Calculated properties

- Ba₃CaMgN₆Si₂ [P1̄]: r2SCAN net moment 0.0 μB/atom
- Al₂F₆Hg [Fd3̄m]: r2SCAN net moment 0.0 μB/atom
- strontium metatantalate [I4/mmm]: HSE06 net moment 0.0 μB/atom
- Al₁₂N₁₈TlY₅ [Cm]: r2SCANh net moment 0.0 μB/atom
- AgO₃Pd [Cmmm]: r2SCANh (remark: the magnetic order is undecided) net moment 0.1 μB/atom
- CaHfLu₂Se₆ [C2]: r2SCAN net moment 0.0 μB/atom
- caesium peroxide [Immm]: r2SCAN+rVV10 net moment 0.0 μB/atom
- GdIn11Ge6Te36 [P1]: r2SCAN+rVV10 (remark: the magnetic order is undecided) net moment 0.1 μB/atom
- CoNiSn₃ [Pnnm]: r2SCAN net moment 0.0 μB/atom
- O₅S₂ [P1]: HSEsol net moment 0.0 μB/atom
- Ag₈AuF₄₈Ta₇ [C2/m]: r2SCAN net moment 0.0 μB/atom
- Cu₁₂K₃RbSe₈ [P3̄m1]: r2SCAN net moment 0.0 μB/atom